Calculated properties

Task: estimate the r2SCAN result for Cd replacing Ga (Cd_{Ga}) in tetragonal YPd5Ga [#123] (1 in 4).
Answer: density of states within about 0.4 eV of the Fermi level 0.411 states/eV per atom

Task: estimate the AM05 result for Li3Cu2O4 [C2/m].
Answer: density of states within about 0.4 eV of the Fermi level 0.417 states/eV per atom and largest spin moment on one atom 0.000 μB